Relaxed structures from a DFT study of these cases:
- an O vacancy with 2 La in place of 2 Hf beside it near the interface of amorphous HfO2 on amorphous SiO2
- an O vacancy near the interface of amorphous HfO2 on amorphous SiO2

They can include metastable forms and reference structures, such as a clean host or a free molecule. Learned potentials proposed many of the starting structures, and made any amorphous part.

A periodic cell (Hf38La2O149Si35), relaxed in r2SCAN:
224
Lattice="11 0 0 0 11 0 0 0 24.3671" pbc="T T T"
O 6.967 3.595 0.085
Hf 7.992 7.324 0.139
Si 7.937 2.282 0.163
Hf 3.291 10.759 0.183
O 1.145 3.267 0.509
O 0.725 8.747 0.607
Hf 4.278 7.592 0.845
O 6.997 1.178 0.946
O 9.266 2.717 1.018
Hf 10.526 4.573 1.109
O 1.633 0.276 1.241
O 6.19 8.018 1.205
O 8.65 5.692 1.32
O 8.931 8.576 1.501
Hf 7.233 10.018 1.54
Hf 10.819 10.436 1.468
O 4 0.876 1.794
O 3.473 9.296 1.838
Hf 2.265 2.132 1.971
O 8.96 0.062 2.054
O 0.499 5.905 2.276
O 4.106 3.348 2.44
O 3.356 6.697 2.409
Hf 5.605 1.916 2.656
O 0.076 1.336 2.86
O 7.317 2.95 2.943
Hf 7.798 4.946 3.039
O 0.151 9.103 3.042
O 5.806 10.764 2.963
Hf 9.155 1.841 3.104
O 9.724 4.077 3.144
Hf 1.567 7.603 3.217
O 1.443 3.463 3.277
O 7.501 9.138 3.4
O 5.88 5.472 3.493
Hf 3.727 10.445 3.48
Hf 3.928 5.065 3.597
Hf 9.287 8.269 3.558
O 2.502 0.998 3.766
O 8.247 6.588 4.121
Hf 0.278 4.961 4.262
O 2.771 8.719 4.415
O 8.149 0.564 4.453
O 2.126 5.935 4.526
O 10.922 7.108 4.54
O 5.243 1.635 4.588
Hf 1.04 1.944 4.832
Hf 6.641 10.084 4.931
O 9.923 2.318 5.119
O 3.757 3.822 5.227
O 7.444 4.353 5.314
O 4.632 10.15 5.27
O 6.103 8.138 5.431
O 0.218 0.119 5.479
O 4.411 6.23 5.496
O 9.22 9.017 5.481
Hf 6.524 6.18 5.628
O 1.173 3.81 5.724
O 9.998 5.192 5.834
Hf 9.237 0.254 6.117
Hf 4.113 8.26 6.075
Hf 4.287 2.137 6.262
O 2.328 1.342 6.372
Hf 8.885 3.613 6.398
Hf 10.037 7.223 6.431
Hf 2.632 5.08 6.498
O 7.356 10.548 6.805
O 8.08 6.738 6.908
O 8.356 1.803 7.126
O 0.349 8.613 7.144
Hf 1.249 10.659 7.13
O 2.745 9.36 7.308
O 5.862 2.839 7.398
O 0.83 5.982 7.49
O 3.238 6.795 7.601
O 4.766 0.614 7.661
O 3.308 3.634 7.813
O 5.881 5.736 7.868
O 5.044 8.702 7.87
O 10.4 0.055 7.956
Hf 6.764 1.004 8.206
O 0.483 3.168 8.182
O 8.964 4.323 8.305
Hf 1.595 7.726 8.477
O 2.264 0.388 8.822
Hf 7.762 6.028 8.819
Hf 4.015 10.202 8.906
O 9.68 6.77 9.01
Hf 5.149 3.882 9.069
Hf 10.871 4.762 9.137
Hf 1.987 2.387 9.218
Hf 4.819 7.196 9.256
O 8.48 1.123 9.615
O 6.115 10.445 9.566
O 6.874 7.595 9.687
O 3.144 8.344 9.7
O 0.387 9.194 9.796
O 6.182 2.21 9.874
Hf 10.186 10.972 9.904
O 6.952 4.56 10.029
O 0.918 6.489 10.024
O 3.782 2.725 10.139
O 4.187 5.474 10.07
O 0.496 1.359 10.491
O 1.296 3.882 10.517
Hf 8.034 2.883 10.619
Hf 10.338 7.713 10.725
O 9.022 9.395 10.719
O 9.79 3.895 10.82
Hf 7.011 9.294 10.893
O 3.904 10.588 11.118
O 5.086 8.278 11.221
O 8.79 6.681 11.659
La 2.357 5.68 11.768
La 4.753 1.65 11.852
Hf 0.16 2.736 11.992
O 9.308 1.567 12.074
Si 4.116 9.276 12.053
O 7.149 10.938 12.173
O 2.429 2.188 12.422
O 7.047 2.508 12.421
O 0.406 7.255 12.44
O 2.783 8.709 12.769
Si 7.929 1.176 12.86
O 7.114 8.156 12.897
Si 8.271 6.994 13.131
O 0.732 4.34 13.257
O 5.075 9.708 13.362
O 3.469 6.246 13.574
Si 1.91 1.514 13.807
O 0.335 1.75 13.777
O 2.264 10.944 13.819
O 7.676 5.778 14.021
Si 10.996 7.496 13.991
O 9.4 7.764 14.013
Si 6.167 8.757 14.124
Si 2.223 9.389 14.158
O 7.97 1.008 14.462
O 0.756 8.826 14.493
O 9.565 4.187 14.747
Si 0.144 4.623 14.745
Si 4.399 6.25 14.835
O 5.507 7.469 14.804
O 5.068 4.758 14.94
O 0.329 6.232 14.939
O 2.828 2.16 14.973
O 7.21 9.555 15.059
Si 8.251 4.944 15.307
O 3.138 9.145 15.46
Si 7.936 10.898 15.637
O 7.198 3.893 15.961
O 0.759 3.921 16.064
Si 5.595 3.91 16.22
O 9.434 10.782 16.247
O 5.005 2.398 16.298
O 3.622 6.422 16.253
Si 3.462 1.91 16.436
O 8.683 5.981 16.482
O 7.043 0.304 16.919
O 3.262 0.381 16.876
O 0.453 1.374 16.893
Si 3.507 9.791 16.891
O 5.079 9.638 17.13
Si 1.004 2.873 17.272
Si 10.151 0.585 17.469
O 2.609 2.798 17.488
O 5.042 4.633 17.577
Si 4.366 6.116 17.651
O 5.629 7.099 17.798
Si 6.306 10.284 17.927
Si 8.997 5.829 18.063
O 2.719 9.027 18.065
O 9.225 1.735 18.17
O 7.206 9.023 18.422
O 8.895 4.28 18.468
O 10.401 6.526 18.453
O 0.286 3.284 18.669
O 10.497 10.542 18.656
O 3.312 6.481 18.815
Si 6.687 7.562 18.907
Si 9.716 3.027 19.03
O 7.913 6.561 18.975
O 5.911 0.115 19.251
Si 2.731 7.944 19.27
O 1.246 7.769 19.789
Si 10.739 7.245 19.871
Si 9.857 10.164 20.106
O 9.832 8.554 20.199
O 8.358 10.734 20.271
O 6.028 7.483 20.371
Si 6.893 0.353 20.518
O 3.652 8.505 20.491
O 9.465 2.824 20.62
O 7.008 1.939 20.76
O 10.53 6.157 21.059
Si 4.726 7.602 21.317
O 10.746 10.862 21.258
Si 8.155 2.737 21.58
O 3.97 6.221 21.679
O 6.213 10.648 21.791
O 7.622 4.209 21.963
O 0.887 1.861 22.57
Si 10.612 6.557 22.638
O 5.321 8.328 22.649
Si 0.314 0.329 22.69
O 2.493 4.106 22.696
O 5.09 4.137 22.741
O 0.949 7.529 22.652
Si 3.793 5.102 22.861
O 8.392 1.939 22.989
O 1.626 10.291 22.96
O 9.327 7.392 23.085
Si 6.121 9.69 23.064
Si 6.589 4.549 23.181
Si 1.886 2.8 23.453
O 6.705 6.074 23.604
Si 1.491 8.706 23.581
O 10.737 5.304 23.657
O 7.514 9.371 23.818
O 10.372 0.059 23.944
O 3.091 8.644 23.856
O 3.035 1.816 24.054
O 5.256 10.374 24.25
O 3.797 5.907 24.25

A periodic cell (Hf38La2O149Si35, charge -2), relaxed in r2SCAN:
224
Lattice="11 0 0 0 11 0 0 0 24.3671" pbc="T T T"
O 6.979 3.611 0.047
Si 7.94 2.294 0.16
Hf 8.011 7.338 0.171
Hf 3.317 10.779 0.2
O 1.165 3.271 0.514
O 0.759 8.754 0.634
O 7.003 1.193 0.928
Hf 4.294 7.601 0.861
O 9.273 2.73 1.001
Hf 10.517 4.576 1.119
O 1.649 0.281 1.24
O 6.208 8.03 1.192
O 8.651 5.702 1.326
O 8.947 8.607 1.506
Hf 10.826 10.459 1.497
Hf 7.245 10.056 1.55
O 3.998 0.901 1.812
O 3.524 9.322 1.823
O 8.965 0.09 2.05
Hf 2.251 2.134 2.01
O 0.508 5.907 2.253
O 3.354 6.72 2.397
O 4.085 3.356 2.461
Hf 5.595 1.946 2.726
O 0.087 1.339 2.831
O 7.328 2.961 2.938
O 0.156 9.132 3.05
O 5.813 10.806 2.966
Hf 9.168 1.866 3.12
O 9.735 4.082 3.127
Hf 7.795 4.971 3.085
Hf 1.562 7.614 3.21
O 1.431 3.462 3.289
O 5.879 5.48 3.425
O 7.498 9.169 3.395
Hf 3.725 10.462 3.488
Hf 3.937 5.092 3.615
Hf 9.289 8.307 3.591
O 2.501 1.01 3.811
O 8.269 6.622 4.115
Hf 0.293 4.97 4.254
O 8.152 0.594 4.442
O 2.764 8.746 4.38
O 2.126 5.963 4.499
O 10.932 7.123 4.524
O 5.234 1.681 4.638
Hf 1.051 1.971 4.891
Hf 6.642 10.11 4.945
O 9.943 2.348 5.106
O 3.765 3.858 5.233
O 4.636 10.157 5.246
O 7.458 4.396 5.313
O 6.123 8.165 5.433
O 0.208 0.145 5.458
O 4.42 6.263 5.458
O 9.242 9.058 5.473
O 1.19 3.849 5.72
Hf 6.543 6.225 5.71
O 10.005 5.193 5.796
Hf 9.221 0.261 6.131
Hf 4.115 8.281 6.077
Hf 4.298 2.209 6.367
Hf 8.899 3.62 6.416
Hf 10.09 7.186 6.441
O 2.274 1.408 6.486
Hf 2.651 5.114 6.513
O 7.363 10.555 6.797
O 8.155 6.791 6.902
O 8.327 1.822 7.1
O 0.36 8.602 7.148
Hf 1.209 10.592 7.101
O 2.75 9.363 7.252
O 5.817 2.855 7.518
O 0.814 6.007 7.468
O 4.752 0.586 7.601
O 3.233 6.839 7.562
O 3.243 3.686 7.818
O 5.938 5.938 7.761
O 5.04 8.755 7.848
O 10.354 10.996 7.936
O 0.329 3.157 8.089
Hf 6.723 1.046 8.224
O 8.951 4.365 8.269
Hf 1.599 7.73 8.513
O 2.136 0.249 8.806
Hf 7.747 6.033 8.805
Hf 3.983 10.264 8.925
O 9.691 6.73 9.044
Hf 1.887 2.275 9.052
Hf 10.857 4.734 9.137
Hf 4.845 7.259 9.211
Hf 5.001 3.816 9.368
O 6.127 10.425 9.531
O 8.494 1.139 9.591
O 6.887 7.59 9.716
O 3.158 8.396 9.663
O 0.377 9.142 9.792
O 3.695 2.265 9.857
Hf 10.134 10.948 9.898
O 6.203 2.089 9.962
O 6.956 4.535 9.952
O 4.1 5.561 9.954
O 0.958 6.447 10.031
O 0.469 1.315 10.435
O 1.314 3.794 10.419
Hf 7.972 2.877 10.651
Hf 10.357 7.671 10.742
O 9.021 9.351 10.723
O 9.79 3.85 10.801
Hf 6.996 9.312 10.881
O 3.926 10.628 11.105
O 5.08 8.301 11.228
La 2.463 5.527 11.734
O 8.809 6.625 11.683
La 4.703 1.849 11.915
Hf 0.158 2.684 11.941
O 9.361 1.448 12.045
Si 4.127 9.335 12.045
O 7.198 10.882 12.2
O 2.311 2.173 12.419
O 0.43 7.227 12.445
O 7.146 2.486 12.496
O 2.783 8.776 12.755
Si 7.984 1.117 12.862
O 7.114 8.124 12.9
Si 8.281 6.98 13.134
O 0.671 4.324 13.21
O 5.082 9.699 13.382
O 3.324 6.303 13.645
Si 1.834 1.511 13.822
O 0.269 1.796 13.822
O 2.131 10.938 13.901
O 7.674 5.783 14.049
Si 0.01 7.445 13.985
O 9.414 7.751 14.013
Si 6.16 8.726 14.111
Si 2.21 9.374 14.16
O 8.047 0.935 14.472
O 0.782 8.746 14.54
Si 0.111 4.574 14.705
O 9.53 4.144 14.783
Si 4.329 6.269 14.836
O 5.478 7.445 14.792
O 2.822 2.15 14.949
O 4.996 4.767 14.944
O 0.285 6.175 14.945
O 7.204 9.492 15.085
Si 8.238 4.941 15.32
O 3.159 9.148 15.452
Si 7.947 10.833 15.635
O 0.754 3.881 16.028
O 7.157 3.918 15.973
Si 5.554 3.922 16.207
O 4.995 2.399 16.283
O 3.608 6.452 16.29
O 9.428 10.703 16.297
Si 3.457 1.899 16.407
O 8.678 5.97 16.507
O 7.036 0.273 16.901
O 3.285 0.375 16.873
O 0.447 1.341 16.882
Si 3.506 9.783 16.884
Si 0.997 2.848 17.238
O 5.066 9.601 17.182
Si 10.154 0.555 17.474
O 2.599 2.775 17.468
O 5.003 4.618 17.583
Si 4.378 6.121 17.658
O 5.681 7.055 17.782
Si 6.311 10.268 17.929
Si 9.007 5.818 18.079
O 2.694 9.036 18.06
O 9.225 1.714 18.163
O 7.216 9.012 18.434
O 8.896 4.268 18.484
O 10.415 6.509 18.472
O 0.286 3.266 18.64
O 10.534 10.549 18.683
O 3.354 6.509 18.842
Si 6.704 7.546 18.91
Si 9.723 3.008 19.02
O 7.942 6.561 19.01
O 5.936 0.118 19.248
Si 2.74 7.964 19.273
O 1.261 7.758 19.799
Si 10.752 7.24 19.884
Si 9.882 10.166 20.123
O 9.851 8.555 20.204
O 8.381 10.735 20.271
O 6.011 7.468 20.356
Si 6.918 0.361 20.513
O 3.659 8.543 20.489
O 9.493 2.805 20.613
O 7.035 1.948 20.74
O 10.541 6.165 21.079
Si 4.723 7.625 21.317
O 10.765 10.863 21.277
Si 8.18 2.74 21.574
O 3.948 6.257 21.686
O 6.238 10.666 21.788
O 7.653 4.219 21.934
O 0.903 1.867 22.577
O 5.343 8.354 22.629
Si 0.335 0.334 22.71
O 2.518 4.112 22.701
O 5.12 4.176 22.689
Si 10.621 6.571 22.661
O 0.961 7.541 22.669
Si 3.812 5.118 22.86
O 8.404 1.945 22.98
O 1.643 10.294 22.971
O 9.344 7.417 23.102
Si 6.145 9.709 23.065
Si 6.619 4.575 23.152
Si 1.91 2.804 23.466
O 6.745 6.1 23.567
Si 1.514 8.713 23.604
O 10.741 5.305 23.655
O 7.533 9.39 23.816
O 3.116 8.643 23.854
O 10.386 0.062 23.952
O 3.065 1.814 24.028
O 5.274 10.402 24.233
O 3.837 5.908 24.252

A periodic cell (Hf38La2O149Si35, charge -4), relaxed in r2SCAN:
224
Lattice="11 0 0 0 11 0 0 0 24.3671" pbc="T T T"
O 6.998 3.643 0
Si 7.96 2.333 0.152
Hf 8.043 7.304 0.183
Hf 3.347 10.815 0.188
O 1.272 3.238 0.526
O 0.762 8.814 0.579
O 7.011 1.232 0.9
Hf 4.297 7.622 0.877
O 9.288 2.747 1
O 6.226 7.997 1.131
O 1.672 0.352 1.185
Hf 10.56 4.579 1.162
O 8.705 5.744 1.411
O 8.999 8.663 1.386
Hf 7.261 10.073 1.476
Hf 10.863 10.501 1.457
O 3.998 0.943 1.804
O 3.553 9.344 1.807
O 8.991 0.115 1.996
Hf 2.271 2.157 2.096
O 0.581 5.933 2.159
O 3.435 6.704 2.425
O 4.165 3.391 2.474
Hf 5.647 1.953 2.688
O 0.132 1.406 2.822
O 7.361 3.02 2.914
O 5.827 10.793 2.901
O 0.183 9.221 3.023
Hf 9.194 1.891 3.104
O 9.807 4.066 3.201
Hf 1.568 7.548 3.232
O 1.544 3.527 3.343
Hf 7.93 4.981 3.261
O 7.482 9.089 3.254
Hf 9.347 8.354 3.43
Hf 3.717 10.452 3.501
O 5.995 5.491 3.579
Hf 4.038 5.107 3.675
O 2.52 1.016 3.883
Hf 0.413 5.078 4.245
O 8.111 0.606 4.327
O 8.368 6.688 4.332
O 10.888 7.172 4.4
O 2.793 8.791 4.416
O 5.286 1.676 4.582
O 2.27 6.003 4.617
Hf 6.684 10.06 4.837
Hf 1.073 2.047 4.948
O 9.94 2.252 5.125
O 4.697 10.177 5.212
O 3.863 3.847 5.252
O 9.137 9.172 5.314
O 7.702 4.421 5.411
O 6.149 8.151 5.425
O 4.523 6.268 5.533
O 0.242 0.164 5.556
Hf 6.585 6.198 5.744
O 1.286 3.863 5.792
Hf 9.172 0.317 6.045
O 10.174 5.332 6.053
Hf 4.141 8.337 6.096
Hf 9.845 7.342 6.178
Hf 4.36 2.146 6.307
Hf 9.2 3.599 6.548
Hf 2.732 5.149 6.519
O 2.333 1.558 6.598
O 7.285 10.632 6.687
O 8.079 6.843 7.042
O 8.35 1.845 7.097
O 0.458 8.194 7.065
Hf 0.88 10.257 7.155
O 5.881 2.838 7.443
O 2.752 9.632 7.377
O 4.879 0.524 7.497
O 3.232 6.982 7.465
O 9.857 10.345 7.73
O 10.971 3.102 7.889
O 3.413 3.648 7.854
O 1.241 5.586 7.914
O 5.913 5.823 7.894
O 5.09 8.756 7.851
Hf 6.754 1.01 8.159
O 8.743 4.197 8.487
Hf 1.886 2.297 8.604
O 0.85 0.531 8.689
Hf 1.638 7.502 8.666
Hf 7.77 6.06 8.913
Hf 4.023 10.313 8.938
Hf 5.141 3.955 9.149
Hf 10.841 4.673 9.135
O 9.739 6.546 9.168
Hf 4.889 7.306 9.25
O 3.308 1.183 9.401
O 8.52 1.143 9.564
O 6.1 10.485 9.598
O 6.927 7.648 9.742
O 3.185 8.379 9.662
O 0.404 8.973 9.655
Hf 10.141 10.812 9.724
O 6.157 2.253 9.901
O 4.063 5.613 9.887
O 1.189 3.458 10.22
O 6.864 4.672 10.162
O 0.979 6.337 10.284
Hf 8.088 2.998 10.364
O 9.039 9.287 10.67
O 9.813 3.963 10.838
Hf 10.395 7.615 10.821
Hf 7.04 9.37 10.949
O 3.812 10.439 11.142
O 10.899 0.903 11.158
O 5.124 8.229 11.279
La 4.436 1.666 11.612
La 2.591 5.02 11.623
O 8.843 6.634 11.798
Hf 10.948 2.647 11.99
Si 4.115 9.201 12.098
O 8.64 2.267 12.242
O 7.29 10.953 12.167
O 2.196 2.282 12.446
O 0.359 7.496 12.558
O 7.168 8.193 12.942
O 2.811 8.687 12.905
Si 7.494 1.339 12.989
O 6.146 2.186 13.027
O 0.612 4.349 13.209
Si 8.296 7.02 13.229
O 3.421 6.133 13.431
O 5.108 9.722 13.355
Si 1.725 1.542 13.821
O 2.054 10.963 13.773
O 0.159 1.822 13.89
O 7.62 5.827 14.103
Si 10.986 7.545 14.102
Si 6.152 8.753 14.119
O 9.375 7.763 14.197
Si 2.18 9.433 14.197
O 7.976 0.971 14.51
Si 0.091 4.627 14.697
Si 4.327 6.227 14.697
O 5.427 7.453 14.708
O 0.789 8.808 14.722
O 9.51 4.209 14.805
O 5.029 4.759 14.891
O 2.712 2.105 14.989
O 0.313 6.219 14.97
O 7.138 9.514 15.152
Si 8.206 4.964 15.347
O 3.183 9.319 15.463
Si 7.89 10.877 15.655
O 0.721 3.918 16.025
O 7.149 3.917 16.001
O 3.578 6.455 16.145
Si 5.538 3.916 16.162
O 4.949 2.411 16.276
O 9.38 10.739 16.304
Si 3.412 1.938 16.422
O 8.642 5.986 16.541
O 6.996 0.299 16.945
O 0.424 1.369 16.9
Si 3.467 9.864 16.934
O 3.263 0.45 16.999
Si 0.968 2.888 17.227
O 5.007 9.622 17.281
Si 10.127 0.572 17.474
O 2.567 2.846 17.469
O 4.953 4.648 17.511
Si 4.349 6.158 17.527
O 5.678 7.065 17.668
O 2.594 9.082 18.04
Si 6.285 10.287 17.968
Si 8.968 5.819 18.105
O 9.211 1.727 18.186
O 7.189 9.016 18.431
O 8.852 4.272 18.519
O 10.375 6.506 18.496
O 0.261 3.311 18.63
O 3.334 6.565 18.717
O 10.503 10.54 18.663
Si 6.652 7.542 18.849
Si 9.713 3.024 19.03
O 7.892 6.567 19.015
Si 2.702 7.983 19.223
O 5.927 0.128 19.293
O 1.247 7.726 19.781
Si 10.736 7.23 19.906
Si 9.882 10.171 20.122
O 9.858 8.56 20.224
O 5.921 7.439 20.268
O 8.374 10.72 20.286
O 3.616 8.561 20.438
Si 6.927 0.381 20.538
O 9.53 2.814 20.624
O 7.074 1.97 20.722
O 10.552 6.15 21.093
O 10.782 10.9 21.234
Si 4.675 7.64 21.27
Si 8.209 2.759 21.573
O 3.9 6.279 21.652
O 6.237 10.735 21.825
O 7.674 4.24 21.892
O 5.336 8.39 22.539
O 0.922 1.891 22.56
O 5.137 4.223 22.634
Si 0.362 0.356 22.678
O 2.542 4.118 22.693
Si 10.666 6.543 22.685
O 0.995 7.534 22.659
Si 3.815 5.143 22.84
O 1.659 10.303 22.909
O 8.427 1.97 22.974
Si 6.152 9.703 23.049
Si 6.637 4.604 23.107
O 9.383 7.381 23.115
Si 1.975 2.782 23.454
O 6.78 6.126 23.503
Si 1.538 8.736 23.57
O 10.799 5.27 23.655
O 3.166 1.758 23.844
O 3.137 8.665 23.834
O 7.55 9.361 23.753
O 10.397 0.091 23.903
O 3.861 5.94 24.223
O 5.319 10.371 24.26

A periodic cell (Hf38La2O149Si35, charge -3, net moment 1 μB), relaxed in r2SCAN:
224
Lattice="11 0 0 0 11 0 0 0 24.3671" pbc="T T T"
O 7 3.664 0.019
Si 7.958 2.349 0.156
Hf 8.037 7.321 0.17
Hf 3.329 10.813 0.183
O 1.243 3.246 0.531
O 0.748 8.804 0.565
O 6.998 1.249 0.901
Hf 4.3 7.634 0.87
O 9.286 2.77 1.01
O 6.226 8.009 1.147
O 1.657 0.333 1.187
Hf 10.562 4.596 1.15
O 8.708 5.776 1.43
O 9.009 8.683 1.382
Hf 10.837 10.489 1.438
Hf 7.254 10.082 1.474
O 3.982 0.933 1.816
O 3.496 9.329 1.829
O 8.976 0.132 1.982
Hf 2.238 2.138 2.083
O 0.613 5.891 2.214
O 3.439 6.727 2.435
O 4.147 3.394 2.467
Hf 5.638 1.963 2.669
O 0.123 1.366 2.816
O 7.362 3.015 2.932
O 5.826 10.791 2.896
O 0.192 9.189 3.006
Hf 9.202 1.886 3.104
O 9.815 4.081 3.195
Hf 1.607 7.614 3.223
Hf 7.915 4.978 3.257
O 7.499 9.097 3.26
O 1.499 3.474 3.36
Hf 9.341 8.316 3.407
Hf 3.731 10.467 3.493
O 5.987 5.492 3.587
Hf 4.027 5.107 3.659
O 2.51 1.006 3.883
O 8.133 0.594 4.333
Hf 0.39 5.036 4.276
O 8.376 6.681 4.321
O 10.923 7.145 4.389
O 2.776 8.791 4.426
O 5.277 1.665 4.564
O 2.223 5.988 4.568
Hf 6.681 10.057 4.837
Hf 1.1 2.008 4.986
O 9.973 2.277 5.123
O 3.869 3.852 5.246
O 4.696 10.169 5.208
O 9.193 9.134 5.299
O 7.695 4.424 5.412
O 6.149 8.142 5.426
O 4.488 6.274 5.522
O 0.257 0.151 5.588
O 1.282 3.884 5.768
Hf 6.565 6.189 5.755
Hf 9.184 0.303 6.048
O 10.174 5.317 6.007
Hf 4.143 8.345 6.116
Hf 9.843 7.333 6.185
Hf 4.383 2.147 6.303
Hf 2.764 5.144 6.532
O 2.358 1.583 6.596
Hf 9.177 3.587 6.57
O 7.298 10.616 6.677
O 8.084 6.832 7.032
O 8.359 1.827 7.089
O 0.464 8.154 7.066
Hf 0.865 10.21 7.187
O 5.897 2.841 7.436
O 2.757 9.636 7.372
O 4.892 0.523 7.493
O 3.237 6.974 7.468
O 9.84 10.321 7.737
O 3.421 3.655 7.845
O 10.971 3.104 7.866
O 1.248 5.568 7.896
O 5.917 5.823 7.879
O 5.096 8.75 7.855
Hf 6.76 1.004 8.167
O 8.738 4.193 8.487
Hf 1.891 2.291 8.617
O 0.84 0.535 8.675
Hf 1.644 7.477 8.679
Hf 7.774 6.06 8.916
Hf 4.034 10.307 8.944
Hf 10.842 4.661 9.136
O 9.748 6.542 9.143
Hf 5.147 3.949 9.153
Hf 4.893 7.301 9.266
O 3.309 1.172 9.394
O 8.528 1.157 9.569
O 0.412 8.968 9.625
O 6.113 10.481 9.595
O 6.934 7.649 9.736
O 3.189 8.375 9.657
Hf 10.137 10.821 9.733
O 6.155 2.245 9.887
O 4.068 5.606 9.886
O 1.189 3.452 10.21
O 6.861 4.673 10.162
O 0.977 6.319 10.278
Hf 8.075 2.993 10.402
O 9.05 9.287 10.668
O 9.81 3.956 10.83
Hf 10.394 7.615 10.813
Hf 7.049 9.366 10.959
O 3.827 10.433 11.135
O 10.925 0.895 11.154
O 5.13 8.223 11.273
La 4.434 1.661 11.618
La 2.588 5.009 11.642
O 8.842 6.637 11.778
Hf 10.944 2.638 12.003
Si 4.125 9.197 12.099
O 7.313 10.952 12.164
O 8.687 2.248 12.255
O 2.204 2.293 12.448
O 0.364 7.5 12.54
O 7.175 8.193 12.937
O 2.825 8.683 12.905
Si 7.515 1.337 12.988
O 6.19 2.221 12.952
O 0.608 4.345 13.201
Si 8.301 7.015 13.218
O 5.126 9.725 13.343
O 3.426 6.128 13.426
O 2.072 10.964 13.747
Si 1.737 1.541 13.822
O 0.168 1.812 13.889
O 7.625 5.823 14.089
Si 10.996 7.547 14.089
Si 6.16 8.752 14.121
O 9.384 7.758 14.178
Si 2.189 9.438 14.193
O 7.941 0.983 14.522
Si 0.094 4.629 14.695
Si 4.33 6.225 14.697
O 5.429 7.453 14.699
O 0.794 8.814 14.704
O 9.513 4.214 14.8
O 5.029 4.757 14.889
O 2.722 2.098 14.99
O 0.326 6.221 14.954
O 7.143 9.514 15.152
Si 8.206 4.966 15.342
O 3.188 9.332 15.461
Si 7.882 10.881 15.664
O 0.725 3.918 16.017
O 7.151 3.918 15.995
O 3.581 6.459 16.142
Si 5.54 3.918 16.164
O 4.953 2.413 16.276
O 9.379 10.754 16.297
Si 3.415 1.94 16.43
O 8.638 5.992 16.533
O 0.423 1.374 16.905
Si 3.466 9.868 16.939
O 6.992 0.297 16.957
O 3.264 0.454 17.01
Si 0.968 2.894 17.228
O 5.004 9.623 17.29
Si 10.123 0.58 17.474
O 2.567 2.854 17.468
O 4.955 4.653 17.511
Si 4.348 6.161 17.529
O 5.673 7.072 17.675
O 2.588 9.081 18.037
Si 6.279 10.289 17.981
Si 8.962 5.825 18.099
O 9.207 1.732 18.191
O 7.186 9.02 18.447
O 8.847 4.277 18.512
O 10.37 6.511 18.489
O 0.258 3.321 18.628
O 3.33 6.565 18.717
O 10.486 10.541 18.662
Si 6.65 7.544 18.856
Si 9.71 3.033 19.028
O 7.89 6.569 19.015
Si 2.696 7.983 19.22
O 5.922 0.131 19.307
O 1.243 7.727 19.782
Si 10.731 7.234 19.897
Si 9.871 10.172 20.122
O 9.853 8.562 20.228
O 5.922 7.437 20.28
O 8.366 10.723 20.312
O 3.612 8.561 20.438
Si 6.919 0.389 20.55
O 9.524 2.829 20.625
O 7.068 1.978 20.735
O 10.543 6.154 21.088
O 10.783 10.902 21.231
Si 4.671 7.643 21.269
Si 8.206 2.771 21.574
O 3.896 6.285 21.667
O 6.22 10.755 21.845
O 7.668 4.25 21.903
O 5.325 8.395 22.547
O 0.92 1.899 22.561
O 0.996 7.54 22.645
Si 0.358 0.364 22.668
O 2.534 4.129 22.712
O 5.13 4.227 22.657
Si 10.66 6.561 22.671
Si 3.811 5.152 22.852
O 1.659 10.314 22.914
O 8.428 1.988 22.983
Si 6.633 4.613 23.116
O 9.38 7.399 23.111
Si 6.137 9.71 23.053
Si 1.96 2.794 23.46
O 6.775 6.136 23.515
Si 1.532 8.74 23.559
O 10.793 5.299 23.666
O 3.13 8.677 23.838
O 7.539 9.37 23.76
O 10.394 0.099 23.898
O 3.142 1.773 23.889
O 3.856 5.949 24.239
O 5.305 10.358 24.283
